* interstitial C near the interface of nitrided SiO2 on the polar faces of 4H-SiC, 5.5 Å into the amorphous SiO2 from interface 1, the Si face, (0001), of 4H-SiC against nitrided SiO2, bonded to 1 O + 1 Si at charge +2, bonded to 1 O + 2 Si at charge -1: DFT-HSE06 (remark: one site in one model; includes a wider rearrangement of the stack; this method missed its lab check) transition level above valence band of 4H-SiC (+2/0) 0.50 eV, transition level below conduction band of 4H-SiC (+2/0) 2.63 eV, transition level above valence band of amorphous SiO2 (+2/0) 3.01 eV, transition level below conduction band of amorphous SiO2 (+2/0) 4.46 eV